Calculated properties

transition-state theory on rev-vdW-DF2//r2SCAN+rVV10 run on SiO2(101) surface (α-cristobalite) bearing 4.9 OH/nm² as single silanols, reaction O-V(C5H5)* + H2O → O-V(OH)* + CpH (co-reactant's ligand exchange; following O-H* + VCp2 → O-V(C5H5)* + CpH; the grafted V is bonded to one O and one OH of the surface), slab model with a 1.63 nm² lateral cell (remark: r2SCAN+rVV10 missed its lab check on barriers; a lower path may exist; the products lie above the transition state) finished: log10 k_ads→TS (k in s⁻¹) at 300 °C = 4.5, log10 k_ads→TS (k in s⁻¹) at 400 °C = 5.6